Simulation summary

bare (110)-oriented tungsten surface, surface W atom (bonded to 10 W, and to C of the adsorbate; 0.1 Å above the adsorbate-free surface's top heavy atom; one of 2 alike) beside the adsorbed product of the step Ni(CO)4 → Ni(CO)3* + CO*, surface concentration Γ = 0.88 nm⁻²
functional: r2SCAN+rVV10
remark: the product may have lower forms
smallest bond length d(W–W): 2.71 Å
length of the longest tungsten–tungsten bond: 3.19 Å
W(surface)-C(adsorbate) bond distance: 1.99 Å